At the r2SCAN+SOC level, trigonal Nb$_{6}$TeS (P$\bar{3}$) (superlattice with 3/3 periodicity) shows an E$_{form}$ of -0.21 eV/atom.
According to PBEsol, orthorhombic W$_{2}$SiGe$_{3}$ (Amm2) has a Debye temperature from elastic constants of 497.3 K.
According to optPBE-vdW, tetragonal AlPt$_{2}$ (I4/mmm) has a volume per atom of 15.1 Å3/atom.
At the PBEsol level, orthorhombic Fe$_{3}$Mn$_{3}$Ge$_{2}$ (Pmmn) (superlattice with 2/2 periodicity) (remark: doubtful) shows a mean density of states in a window of roughly ±0.4 eV centred on E$_{F}$ of 0.889 states/eV per atom, an electron spin polarization in an energy window around E$_{F}$ of 38.44 % and a largest local magnetic moment (spin contribution) of 2.525 μB.